Relaxed structures from a DFT study of interstitial Pd at the 30° Shockley partial in Si (Fd-3m)

They can include metastable forms and reference structures, such as a clean host or a free molecule. Learned potentials proposed many of the starting structures, and made any amorphous part.

The defect in the perfect supercell (PdSi576), relaxed in r2SCAN:
577
Lattice="20.0042 -18.8602 0 20.0042 18.8602 0 0 0 15.3993" pbc="T T T"
Si 20.004 -16.502 0.001
Si 22.226 -15.718 0.001
Si 15.559 -13.358 0
Si 22.225 -13.36 0.001
Si 17.781 -12.573 0
Si 24.447 -12.575 0.001
Si 11.114 -10.215 0
Si 17.78 -10.216 0
Si 24.436 -10.217 0.005
Si 13.336 -9.43 0
Si 20.002 -9.43 0
Si 26.654 -9.428 0.012
Si 13.336 -7.072 0
Si 20.003 -7.073 0
Si 26.668 -7.071 0.002
Si 8.891 -6.286 0
Si 15.559 -6.287 0
Si 22.226 -6.287 0
Si 28.891 -6.285 0.008
Si 8.891 -3.929 0
Si 15.559 -3.93 0
Si 22.227 -3.929 0
Si 28.892 -3.927 0.002
Si 35.565 -3.927 0.002
Si 4.446 -3.144 0
Si 11.114 -3.144 0
Si 17.782 -3.144 0
Si 24.449 -3.143 0
Si 31.11 -3.126 0.013
Si 4.445 -0.787 0
Si 11.114 -0.786 0
Si 17.782 -0.787 0
Si 24.45 -0.786 0
Si 31.115 -0.773 0.005
Si 37.787 -0.784 0.001
Si 0.001 0.001 0.001
Si 6.667 -0.002 0
Si 13.337 -0.001 0
Si 20.005 -0.001 0
Si 26.672 0.001 0
Si 33.341 0.004 0.002
Si 6.666 2.355 0
Si 13.337 2.356 0
Si 20.005 2.357 0
Si 26.672 2.359 0
Si 33.34 2.361 0.001
Si 8.889 3.141 0
Si 15.561 3.139 0.001
Si 22.228 3.143 0
Si 28.894 3.146 0.001
Si 35.563 3.145 0.001
Si 8.889 5.497 0.001
Si 15.562 5.496 0
Si 22.228 5.501 0
Si 28.895 5.503 0
Si 11.114 6.278 0
Si 17.783 6.286 0
Si 24.451 6.287 0
Si 31.118 6.288 0
Si 11.101 8.63 0.014
Si 17.787 8.643 0
Si 24.452 8.645 0
Si 20.009 9.43 0.001
Si 26.674 9.431 0
Si 13.344 11.804 0.015
Si 20.006 11.787 0.001
Si 26.673 11.788 0
Si 15.566 12.575 0
Si 22.228 12.573 0.001
Si 22.227 14.931 0
Si 17.783 15.719 0.001
Si 13.377 9.401 0.069
Si 18.892 -15.717 1.925
Si 18.892 -13.36 1.925
Si 25.56 -13.36 1.925
Si 14.447 -12.572 1.925
Si 21.114 -12.574 1.926
Si 14.447 -10.215 1.925
Si 21.109 -10.217 1.927
Si 27.78 -10.217 1.927
Si 10.003 -9.43 1.925
Si 16.669 -9.43 1.925
Si 23.329 -9.43 1.929
Si 30.002 -9.428 1.931
Si 10.003 -7.072 1.925
Si 16.67 -7.073 1.925
Si 23.335 -7.072 1.927
Si 30.004 -7.072 1.929
Si 12.225 -6.287 1.925
Si 18.892 -6.287 1.925
Si 25.557 -6.286 1.927
Si 32.224 -6.283 1.932
Si 5.557 -3.929 1.925
Si 12.225 -3.929 1.925
Si 18.893 -3.93 1.924
Si 25.56 -3.928 1.926
Si 32.229 -3.926 1.928
Si 7.78 -3.144 1.925
Si 14.448 -3.144 1.925
Si 21.115 -3.144 1.925
Si 27.782 -3.14 1.927
Si 34.452 -3.142 1.926
Si 1.112 -0.786 1.925
Si 7.78 -0.787 1.925
Si 14.448 -0.787 1.925
Si 21.116 -0.786 1.925
Si 27.783 -0.783 1.926
Si 34.452 -0.785 1.926
Si 3.334 0 1.925
Si 10.002 -0.001 1.925
Si 16.671 -0.003 1.925
Si 23.338 0 1.925
Si 30.004 0.008 1.929
Si 36.675 0.001 1.926
Si 3.334 2.357 1.925
Si 10.002 2.356 1.925
Si 16.672 2.354 1.925
Si 23.339 2.357 1.925
Si 30.005 2.364 1.927
Si 36.674 2.358 1.925
Si 5.556 3.143 1.925
Si 12.226 3.14 1.926
Si 18.894 3.142 1.925
Si 25.561 3.144 1.925
Si 32.229 3.146 1.926
Si 12.225 5.496 1.926
Si 18.895 5.5 1.925
Si 25.562 5.501 1.925
Si 32.229 5.503 1.925
Si 7.778 6.286 1.926
Si 14.452 6.269 1.931
Si 21.117 6.286 1.925
Si 27.784 6.288 1.925
Si 21.12 8.644 1.925
Si 27.785 8.645 1.924
Si 16.688 9.431 1.931
Si 23.342 9.43 1.925
Si 16.674 11.789 1.927
Si 23.34 11.788 1.925
Si 18.896 12.574 1.927
Si 25.562 12.574 1.925
Si 18.894 14.932 1.926
Si 21.117 15.717 1.925
Si 14.478 8.622 1.97
Si 15.558 -13.359 3.85
Si 22.226 -13.36 3.85
Si 11.113 -10.215 3.85
Si 13.335 -9.43 3.85
Si 13.336 -7.072 3.85
Si 8.892 -6.286 3.85
Si 15.558 -6.287 3.85
Si 8.891 -3.929 3.85
Si 15.559 -3.93 3.85
Si 4.446 -3.143 3.85
Si 11.114 -3.144 3.85
Si 17.782 -3.146 3.849
Si 4.446 -0.786 3.85
Si 11.114 -0.787 3.85
Si 17.783 -0.789 3.849
Si 6.668 0 3.85
Si 20.005 -0.001 3.85
Si 6.668 2.357 3.85
Si 20.006 2.356 3.849
Si 8.891 3.143 3.85
Si 22.228 3.143 3.85
Si 22.229 5.5 3.85
Si 24.451 6.287 3.85
Si 24.454 8.645 3.849
Si 26.675 9.431 3.849
Si 26.674 11.788 3.85
Si 20.004 -16.503 3.85
Si 22.226 -15.717 3.85
Si 17.781 -12.573 3.85
Si 24.448 -12.574 3.85
Si 17.779 -10.216 3.85
Si 24.446 -10.216 3.851
Si 20 -9.43 3.851
Si 26.669 -9.43 3.851
Si 20.002 -7.073 3.85
Si 26.67 -7.073 3.85
Si 22.224 -6.286 3.851
Si 28.893 -6.286 3.852
Si 22.226 -3.929 3.85
Si 28.894 -3.928 3.85
Si 35.564 -3.929 3.851
Si 24.449 -3.143 3.851
Si 31.116 -3.14 3.852
Si 24.449 -0.785 3.85
Si 31.117 -0.783 3.851
Si 37.786 -0.786 3.85
Si 0 0 3.85
Si 13.337 -0.003 3.85
Si 26.671 0.002 3.851
Si 33.34 0.001 3.851
Si 13.337 2.354 3.851
Si 26.672 2.359 3.85
Si 33.34 2.359 3.85
Si 15.562 3.135 3.852
Si 28.894 3.147 3.851
Si 35.562 3.144 3.85
Si 8.89 5.5 3.85
Si 15.564 5.491 3.855
Si 28.895 5.504 3.851
Si 11.113 6.285 3.85
Si 17.785 6.284 3.851
Si 31.118 6.288 3.85
Si 11.112 8.643 3.852
Si 17.794 8.642 3.855
Si 13.335 9.431 3.859
Si 20.014 9.43 3.852
Si 13.337 11.789 3.852
Si 20.008 11.788 3.851
Si 15.56 12.574 3.851
Si 22.23 12.574 3.85
Si 22.228 14.931 3.85
Si 17.782 15.717 3.85
Si 18.892 -15.717 5.775
Si 18.892 -13.359 5.775
Si 25.56 -13.36 5.775
Si 14.447 -12.573 5.775
Si 21.114 -12.574 5.775
Si 14.446 -10.216 5.775
Si 21.113 -10.217 5.775
Si 27.782 -10.216 5.775
Si 10.003 -9.429 5.775
Si 16.667 -9.43 5.775
Si 23.335 -9.43 5.775
Si 10.003 -7.072 5.775
Si 16.669 -7.073 5.775
Si 23.336 -7.073 5.775
Si 30.006 -7.073 5.776
Si 12.225 -6.287 5.775
Si 18.891 -6.287 5.775
Si 25.559 -6.287 5.775
Si 32.229 -6.286 5.776
Si 5.558 -3.929 5.775
Si 12.225 -3.93 5.775
Si 18.893 -3.93 5.775
Si 25.56 -3.929 5.775
Si 32.229 -3.928 5.775
Si 7.78 -3.143 5.775
Si 14.448 -3.145 5.775
Si 21.115 -3.143 5.775
Si 27.783 -3.142 5.775
Si 34.452 -3.143 5.775
Si 1.112 -0.786 5.775
Si 7.78 -0.786 5.775
Si 14.448 -0.789 5.775
Si 21.116 -0.786 5.775
Si 27.783 -0.785 5.775
Si 34.452 -0.785 5.775
Si 3.334 0 5.775
Si 10.003 -0.001 5.775
Si 16.672 -0.007 5.774
Si 23.338 0 5.775
Si 30.005 0.003 5.775
Si 36.674 0 5.775
Si 16.675 2.348 5.774
Si 3.334 2.357 5.775
Si 10.003 2.357 5.775
Si 23.339 2.358 5.775
Si 30.006 2.36 5.775
Si 36.674 2.358 5.775
Si 5.556 3.143 5.775
Si 12.226 3.141 5.775
Si 18.896 3.141 5.774
Si 25.561 3.145 5.775
Si 32.228 3.145 5.775
Si 12.225 5.499 5.775
Si 18.897 5.498 5.774
Si 25.561 5.502 5.775
Si 32.229 5.502 5.775
Si 7.779 6.286 5.775
Si 14.449 6.283 5.774
Si 21.119 6.286 5.775
Si 27.783 6.289 5.775
Si 14.453 8.641 5.772
Si 21.126 8.644 5.774
Si 27.785 8.646 5.775
Si 10.001 9.429 5.775
Si 16.675 9.43 5.775
Si 23.346 9.431 5.775
Si 16.672 11.788 5.775
Si 23.342 11.788 5.775
Si 18.895 12.574 5.775
Si 25.563 12.574 5.775
Si 18.894 14.931 5.775
Si 21.116 15.717 5.775
Si 20.004 -16.503 7.7
Si 22.226 -15.717 7.7
Si 15.558 -13.359 7.7
Si 22.226 -13.36 7.699
Si 17.78 -12.573 7.699
Si 24.448 -12.574 7.699
Si 11.113 -10.215 7.7
Si 17.778 -10.216 7.699
Si 24.446 -10.216 7.699
Si 13.336 -9.43 7.7
Si 20 -9.43 7.698
Si 26.669 -9.43 7.699
Si 13.336 -7.072 7.7
Si 20.002 -7.073 7.699
Si 26.671 -7.073 7.7
Si 8.892 -6.287 7.7
Si 15.558 -6.287 7.7
Si 22.224 -6.287 7.699
Si 28.893 -6.286 7.699
Si 8.891 -3.929 7.7
Si 15.559 -3.93 7.7
Si 22.226 -3.929 7.7
Si 28.894 -3.928 7.7
Si 35.564 -3.929 7.7
Si 4.446 -3.143 7.7
Si 11.114 -3.144 7.7
Si 17.782 -3.145 7.7
Si 24.449 -3.143 7.7
Si 31.117 -3.141 7.699
Si 4.446 -0.786 7.7
Si 11.114 -0.787 7.7
Si 17.783 -0.789 7.7
Si 24.449 -0.785 7.7
Si 31.117 -0.783 7.699
Si 37.786 -0.786 7.7
Si 0 0 7.7
Si 6.669 0 7.7
Si 13.337 -0.003 7.699
Si 20.005 -0.001 7.7
Si 26.671 0.002 7.7
Si 33.34 0.001 7.7
Si 6.668 2.357 7.699
Si 13.338 2.354 7.699
Si 20.006 2.356 7.7
Si 26.672 2.359 7.7
Si 33.34 2.359 7.7
Si 8.891 3.143 7.699
Si 15.563 3.133 7.696
Si 22.228 3.143 7.7
Si 28.894 3.147 7.699
Si 35.562 3.144 7.7
Si 8.89 5.5 7.699
Si 15.565 5.488 7.692
Si 22.229 5.5 7.7
Si 28.894 5.504 7.699
Si 11.113 6.285 7.699
Si 17.785 6.284 7.698
Si 24.451 6.287 7.7
Si 31.118 6.288 7.7
Si 11.112 8.643 7.699
Si 17.796 8.642 7.693
Si 24.453 8.644 7.7
Si 13.334 9.432 7.684
Si 20.015 9.43 7.696
Si 26.675 9.431 7.7
Si 13.336 11.79 7.7
Si 20.008 11.788 7.699
Si 26.674 11.788 7.7
Si 15.56 12.574 7.7
Si 22.23 12.574 7.7
Si 22.228 14.932 7.7
Si 17.782 15.717 7.7
Si 18.892 -15.717 9.624
Si 18.892 -13.36 9.624
Si 25.56 -13.36 9.624
Si 14.447 -12.572 9.624
Si 21.114 -12.574 9.624
Si 14.447 -10.215 9.624
Si 21.109 -10.217 9.622
Si 27.781 -10.217 9.622
Si 10.003 -9.43 9.625
Si 16.669 -9.43 9.624
Si 23.329 -9.43 9.621
Si 30.003 -9.428 9.622
Si 10.003 -7.072 9.625
Si 16.67 -7.073 9.625
Si 23.335 -7.072 9.624
Si 30.005 -7.072 9.623
Si 12.225 -6.287 9.625
Si 18.892 -6.287 9.625
Si 25.558 -6.286 9.624
Si 32.225 -6.285 9.623
Si 5.557 -3.929 9.625
Si 12.225 -3.929 9.625
Si 18.893 -3.93 9.625
Si 25.56 -3.928 9.624
Si 32.229 -3.927 9.623
Si 7.78 -3.144 9.624
Si 14.448 -3.144 9.625
Si 21.115 -3.144 9.625
Si 27.782 -3.141 9.624
Si 34.452 -3.142 9.625
Si 1.112 -0.786 9.624
Si 7.78 -0.787 9.624
Si 14.448 -0.787 9.624
Si 21.116 -0.786 9.625
Si 27.783 -0.783 9.624
Si 34.452 -0.785 9.624
Si 3.334 0 9.624
Si 10.002 -0.001 9.624
Si 16.671 -0.003 9.624
Si 23.338 0 9.625
Si 30.003 0.008 9.62
Si 36.675 0.001 9.624
Si 3.334 2.357 9.624
Si 10.002 2.356 9.624
Si 16.672 2.354 9.624
Si 23.339 2.358 9.625
Si 30.005 2.364 9.623
Si 36.674 2.358 9.624
Si 5.556 3.142 9.624
Si 12.226 3.14 9.623
Si 18.894 3.142 9.624
Si 25.561 3.144 9.625
Si 32.229 3.146 9.624
Si 12.224 5.497 9.623
Si 18.895 5.5 9.624
Si 25.562 5.501 9.625
Si 32.229 5.503 9.624
Si 7.778 6.286 9.624
Si 14.453 6.266 9.616
Si 21.117 6.286 9.625
Si 27.784 6.288 9.625
Si 14.484 8.618 9.565
Si 21.12 8.644 9.624
Si 27.785 8.645 9.625
Si 16.691 9.431 9.616
Si 23.341 9.43 9.624
Si 16.674 11.789 9.624
Si 23.34 11.788 9.625
Si 18.896 12.574 9.624
Si 25.562 12.574 9.625
Si 18.894 14.932 9.625
Si 21.117 15.717 9.625
Si 20.004 -16.502 11.549
Si 22.226 -15.718 11.549
Si 15.559 -13.358 11.549
Si 22.225 -13.36 11.549
Si 17.781 -12.573 11.549
Si 24.447 -12.576 11.548
Si 11.114 -10.215 11.55
Si 17.78 -10.216 11.549
Si 24.435 -10.218 11.544
Si 13.336 -9.43 11.55
Si 20.002 -9.43 11.549
Si 26.653 -9.429 11.537
Si 13.336 -7.072 11.549
Si 20.003 -7.073 11.549
Si 26.669 -7.071 11.548
Si 8.891 -6.286 11.55
Si 15.559 -6.287 11.55
Si 22.226 -6.287 11.55
Si 28.893 -6.286 11.546
Si 8.891 -3.929 11.549
Si 15.559 -3.93 11.549
Si 22.227 -3.929 11.55
Si 28.892 -3.928 11.549
Si 35.566 -3.927 11.549
Si 4.446 -3.144 11.549
Si 11.114 -3.143 11.549
Si 17.782 -3.144 11.549
Si 24.449 -3.143 11.55
Si 31.109 -3.126 11.537
Si 4.445 -0.787 11.549
Si 11.114 -0.786 11.549
Si 17.782 -0.787 11.549
Si 24.45 -0.786 11.55
Si 31.115 -0.772 11.545
Si 37.787 -0.784 11.549
Si 0.001 0.001 11.549
Si 6.667 -0.002 11.549
Si 13.337 -0.001 11.549
Si 20.005 -0.001 11.549
Si 26.672 0.001 11.55
Si 33.341 0.004 11.549
Si 6.666 2.355 11.549
Si 13.337 2.356 11.549
Si 20.005 2.357 11.55
Si 26.672 2.358 11.55
Si 33.34 2.36 11.549
Si 8.889 3.14 11.549
Si 15.56 3.14 11.548
Si 22.228 3.143 11.55
Si 28.894 3.146 11.549
Si 35.563 3.145 11.549
Si 8.889 5.497 11.548
Si 15.562 5.497 11.549
Si 22.228 5.501 11.55
Si 28.895 5.503 11.55
Si 17.783 6.285 11.549
Si 24.451 6.287 11.55
Si 31.118 6.288 11.55
Si 11.105 8.629 11.536
Si 17.786 8.643 11.549
Si 24.452 8.645 11.55
Si 13.388 9.393 11.465
Si 20.008 9.43 11.549
Si 26.674 9.431 11.55
Si 13.347 11.8 11.537
Si 20.006 11.787 11.549
Si 26.673 11.788 11.55
Si 22.228 12.573 11.549
Si 22.227 14.931 11.55
Si 17.783 15.719 11.549
Si 11.114 6.278 11.55
Si 15.566 12.575 11.551
Pd 12.212 10.229 13.449
Si 18.895 -15.714 13.474
Si 18.893 -13.358 13.474
Si 25.551 -13.37 13.474
Si 14.447 -12.573 13.474
Si 21.115 -12.573 13.474
Si 14.447 -10.216 13.474
Si 21.113 -10.216 13.474
Si 27.712 -10.24 13.474
Si 29.908 -9.467 13.477
Si 10.003 -9.429 13.475
Si 16.669 -9.43 13.474
Si 23.334 -9.43 13.474
Si 10.003 -7.072 13.474
Si 16.67 -7.073 13.474
Si 23.337 -7.072 13.475
Si 29.989 -7.06 13.477
Si 12.225 -6.287 13.474
Si 18.892 -6.287 13.474
Si 25.559 -6.286 13.475
Si 32.229 -6.179 13.478
Si 5.557 -3.929 13.474
Si 12.225 -3.929 13.474
Si 18.893 -3.93 13.474
Si 25.56 -3.929 13.475
Si 32.229 -3.852 13.474
Si 7.78 -3.144 13.474
Si 14.448 -3.144 13.474
Si 21.115 -3.144 13.474
Si 27.782 -3.142 13.475
Si 34.466 -3.127 13.475
Si 1.11 -0.787 13.474
Si 7.779 -0.787 13.474
Si 14.448 -0.787 13.474
Si 21.116 -0.786 13.474
Si 27.783 -0.785 13.475
Si 34.458 -0.773 13.475
Si 3.332 -0.003 13.474
Si 10.002 -0.001 13.474
Si 16.671 -0.002 13.474
Si 23.338 0 13.475
Si 30.005 0.004 13.475
Si 36.68 0.007 13.475
Si 3.33 2.353 13.474
Si 10.001 2.356 13.474
Si 16.672 2.355 13.474
Si 23.339 2.358 13.475
Si 30.006 2.361 13.475
Si 36.677 2.363 13.475
Si 5.551 3.135 13.474
Si 12.225 3.14 13.475
Si 18.894 3.143 13.474
Si 25.561 3.144 13.475
Si 32.229 3.145 13.475
Si 12.225 5.497 13.474
Si 18.894 5.5 13.474
Si 25.562 5.502 13.475
Si 32.229 5.502 13.474
Si 7.769 6.268 13.474
Si 14.448 6.278 13.475
Si 21.117 6.287 13.475
Si 27.784 6.288 13.475
Si 14.466 8.63 13.47
Si 21.118 8.644 13.474
Si 27.785 8.645 13.474
Si 16.678 9.432 13.475
Si 23.34 9.43 13.474
Si 16.673 11.788 13.475
Si 23.339 11.788 13.474
Si 18.895 12.574 13.475
Si 25.562 12.574 13.474
Si 18.893 14.931 13.475
Si 21.115 15.716 13.475
